Computed values

formula & system & functional & d(Ge–Ge) for the bond to the leaving group [Å] & magnitude of the imaginary wavenumber [cm-1] \\
\hline
the third transition state in the aqueous cleavage of the Ge-Ge bond of GeH(GeH3)F-GeH3 (a cluster model of germanium) by HF2⁻ & 3 further explicit waters, etchant at 1 mol/L, associative path; at this point: 2 H transfers & B3LYP-D4/C-PCM & 3.922 & 834 \\
second transition state in the aqueous cleavage of the Ge-Ge bond of Ge(GeH3)(OH)2-GeH3 (a cluster model of germanium) by water (helped by H3PO4) & 3 further explicit waters, etchant at 1 mol/L, direct path with no adduct; at this point: 2 H transfers & B3LYP-D4/C-PCM & 5.905 & 666 \\